a-SiO2 with 4.1 Si-CH3 groups/nm², etch step (*O)3Si(CH3) + HF(g) + H2O(g) → (*O)2SiF(CH3) + *OH + H2O(g) (HF breaking the Si-O back bond, with H2O as the proton's relay), at the Si that starts bonded to O at 1.62, O at 1.64, O at 1.67 and C at 1.85 Å, whose 1.62 Å bond breaks, 1.45 nm² cell
functional: HSE06-D3(BJ)//r2SCAN+rVV10
remark: r2SCAN+rVV10 missed its lab check on barriers; may include the release of crowding strain; one patch of a glass that a learned potential made; one site of one small amorphous model
Ea (from the adsorbed state): 1.04 eV
E(TS) − E(separated reactants): 0.00 eV
reverse barrier height measured from the adsorbed product state: 0.58 eV

Si(111) with one H on each top Si atom, etch step (*Si)3SiH + Br2(g) → (*Si)3SiBr + HBr(g) (Br2 replacing H), 1.15 nm² cell
functional: r2SCAN+rVV10
remark: this method missed its lab check on barriers; a lower path may exist; other bonds change too; the products lie above the transition state; the saddle covers only part of the step
Ea from the adsorbed state: 0.67 eV
energy of the transition state relative to the isolated reactants: 0.35 eV